First-principles data

| Crystal | experimental value | Method | a-axis lattice constant [angstrom] | c-axis length [angstrom] |
|---|---|---|---|---|
| scheelite-type HfGeO₄ | a = 4.85, c = 10.5 Å (scheelite) | vdW-DF3-opt2 | 4.870 | 10.524 |